Simulation summary

## tetragonal V<sub>8</sub>W in I4/mmm
r²SCAN+D3(BJ) results
electronic density of states near the Fermi level (within about 0.2 eV): 1.446 states/eV per atom

## orthorhombic VCoSi(001) slab in Pnma, slab thickness = 6.8 Å
optPBE-vdW results
electronic density of states near the Fermi level (within about 0.2 eV): 1.224 states/eV per atom

## cubic MnIr<sub>3</sub>(111) slab in Pm-3m, slab thickness = 4.4 Å
PBEsol results
electronic density of states near the Fermi level (within about 0.2 eV): 1.306 states/eV per atom
degree of spin polarisation around E<sub>F</sub>: 31.48 %
largest atomic spin magnetic moment: 3.047 μB

## orthorhombic ZrPdSn(001) slab in Pnma, slab thickness = 11.8 Å
HSE06 results
electronic density of states near the Fermi level (within about 0.2 eV): 0.568 states/eV per atom

## V<sub>3</sub>C, (100)-oriented film, thickness: approx. 8 Å
r²SCAN results
electronic density of states near the Fermi level (within about 0.2 eV): 0.699 states/eV per atom
degree of spin polarisation around E<sub>F</sub>: -18.73 %
largest atomic spin magnetic moment: 1.452 μB

## tetragonal CaNi<sub>2</sub>SiAs(100) slab in I4mm, slab thickness = 7.9 Å
r²SCAN+rVV10 results
electronic density of states near the Fermi level (within about 0.2 eV): 0.551 states/eV per atom

## LaRu<sub>2</sub>Sb<sub>2</sub>, (101)-oriented film, ~8 Å thick, indexed on the ordered crystal's axes, outermost Sb replaced by As
HSE06 results
electronic density of states near the Fermi level (within about 0.2 eV): 0.281 states/eV per atom
degree of spin polarisation around E<sub>F</sub>: -14.62 %
largest atomic spin magnetic moment: 0.744 μB

## B1 YSe(001) slab, slab thickness = 14.2 Å
r²SCAN results
electronic density of states near the Fermi level (within about 0.2 eV): 0.395 states/eV per atom

## rhombohedral LaRh<sub>2</sub>CoGa<sub>4</sub> in R-3m
PBEsol results
electronic density of states near the Fermi level (within about 0.2 eV): 0.416 states/eV per atom
VRH shear modulus G: 57.89 GPa
Young's modulus (Voigt–Reuss–Hill average): 150.3 GPa
C<sub>11</sub>: 232.6 GPa
C<sub>12</sub>: 105.1 GPa
C<sub>13</sub>: 78.32 GPa

## orthorhombic TaIr<sub>5</sub>(100) slab in Cmmm, slab thickness = 5.8 Å
r²SCAN results
electronic density of states near the Fermi level (within about 0.2 eV): 1.094 states/eV per atom

## PtCu2 in I41/amd, (001) surface, 11.1 Å film
r²SCAN results
electronic density of states near the Fermi level (within about 0.2 eV): 0.441 states/eV per atom

## tetragonal Ti<sub>3</sub>MoGa<sub>2</sub>(110) slab in P4/mmm, slab thickness = 6.8 Å
r²SCAN+SOC results
electronic density of states near the Fermi level (within about 0.2 eV): 1.058 states/eV per atom